Computed values

Formula  Space group  Functional  Modulus of rigidity [GPa]  Modulus of elasticity in tension [GPa]
molybdenum aluminum silicide MoAlSi  P3₂12  r2SCAN  132  322